When a surface Si atom (bonded to 2 Si, and to 2 Cl of the adsorbate; 0.7 Å above the adsorbate-free surface's top heavy atom) beside reacted Cl2 (split into 2 × Cl (on Si)) on H-terminated Si(111) (one H per top-layer Si atom) (θ = 0.87 nm⁻²) is calculated with PBEsol ΔSCF on r2SCAN+rVV10 geometries (remark: other products may be lower), the core-level Si 2p3/2 binding energy (from the vacuum level of the adsorbate-free surface, calibrated to one measured line) is 105.87 eV and the core-level Si 2p3/2 binding-energy shift (relative to the substrate's own line) is 1.75 eV.